Zn5Ba [Cmcm, No. 63], substitutional Ca on the Ba site, on 1 of 4 sublattice sites; r2SCAN; ΔE_sub 0.17 eV
EuIrAl4Si2 [P4/mmm], Rh substituting for Ir, 1 in 4; PBEsol; ΔE_sub 0.07 eV
NaGeSb [P63mc, No. 186], substitutional Si on the Sb site, on 1 of 8 sublattice sites; HSE06 (remark: doubtful: it includes the strain energy of another functional's geometry); ΔE_sub 0.94 eV
cadmium silicon diarsenide [P-4m2, No. 115], substitutional B on the Si site, on 1 of 8 sublattice sites; LDA (remark: doubtful: it includes the strain energy of another functional's geometry); ΔE_sub 1.07 eV
Al4NP3 [Amm2, No. 38], substitutional Ga on the Al site (next to 4 P), on 1 of 24 sublattice sites; SOGGA (remark: doubtful: it includes the strain energy of another functional's geometry); ΔE_sub 0.17 eV
Ni5B3 [Fmmm, No. 69], substitutional Au on the Ni site (4-fold site), on 1 of 20 sublattice sites; r2SCAN; ΔE_sub 2.96 eV
ordered Ge0.375Si0.625 [P2/m, No. 10], substitutional P on the Si site (site 3 of 5), on 1 of 20 sublattice sites; r2SCAN; ΔE_sub 0.40 eV
Ca2SnO4 [Pbam], Mg substituting for Ca, 1 in 8; PET-OMAD-S (machine-learned potential); ΔE_sub 1.29 eV
zirconium monotelluride [P-6m2, No. 187], substitutional Sc on the Zr site, on 1 of 18 sublattice sites; rMS-RPBEl (remark: doubtful: it includes the strain energy of another functional's geometry); ΔE_sub -0.33 eV
braggite (Pt3PdS4), substitutional Bi on the S site, on 1 of 16 sublattice sites; HSE06 (remark: doubtful: it includes the strain energy of another functional's geometry); ΔE_sub 2.82 eV
ditin trisulfide, substitutional Cl on the S site (2-fold site) in a sheet, on 1 of 18 sublattice sites; MACE-MPA-0 (machine-learned potential); ΔE_sub -1.04 eV
ordered Ge0.2Si0.8 [I41/a, No. 88], substitutional As on the Ge site, on 1 of 8 sublattice sites; rev-vdW-DF2 (remark: doubtful: it includes the strain energy of another functional's geometry); ΔE_sub 0.62 eV